Computed values

HfO2 [Pca21], Mg_{Hf} center, charge -1, spin 1/2, about C1 symmetry, nucleus: Hf with 7 O at 2.02 to 2.24 Å, 2.24 Å from the atom with the most spin
functional: PBEsol on HSE06 geometries
remark: this charge is never the stable one; the electron may be partly the host's own; the isotropic part lacks core polarization
A_iso(¹⁷⁷Hf): -12.8 MHz
¹⁷⁷Hf anisotropic hyperfine parameter b (A∥ = a + 2b): 0.06 MHz